DFT results

Compound  Symmetry  Case  Method  Remark  Isotropic component of the aluminum-27 hyperfine interaction [MHz]  ²⁷Al dipolar hyperfine coupling b (A∥ = a_iso + 2b) [MHz]
sapphire (Al2O3)  -  substitutional Mg on the Al site adjacent to substitutional Cl on the O site (MgAl–ClO), charge +1, spin 1/2, about C1 symmetry, nucleus: Al with 6 O at 1.82 to 2.03 Å, 1.86 Å from the atom with the most spin  r2SCAN on HSE06 geometries  this charge is never the stable one; the isotropic part lacks core polarization  -23.1  0.64
wurtzite AlN  P6_3mc, No. 186  substitutional Cr on the Al site (CrAl), charge -2, spin 5/2, about C3v symmetry, nucleus: Al with 4 N at 1.82 to 1.92 Å, 3.0 Å from the atom with the most spin, mean of 3 alike  r2SCAN on HSE06 geometries  the isotropic part lacks core polarization  2.15  0.52